| crystal | space group | method | remark | highest optical phonon frequency at Γ [cm-1] |
|---|---|---|---|---|
| Ag2ZnSnS3Te | Cm | MACE-MPA-0 (machine-learned potential) | without LO-TO splitting | 282 |
| Sr₆ZnIn | No. 65 | SevenNet-l3i5 (machine-learned potential) | without LO-TO splitting | 110 |
| CrMn₂Ir₃ | No. 38 | MACE-MPA-0 (machine-learned potential) | without LO-TO splitting | 246 |
| PtRu₈ | No. 139 | PET-OMat-S (machine-learned potential) | without LO-TO splitting | 236 |